KB₂PO₆ (Ama2)
functional: DFT-r2SCAN
ΔH_f: -2.46 eV atom⁻¹

Ba2ZnGa3 (P6/mmm)
functional: DFT-r2SCAN
ΔH_f: -0.47 eV atom⁻¹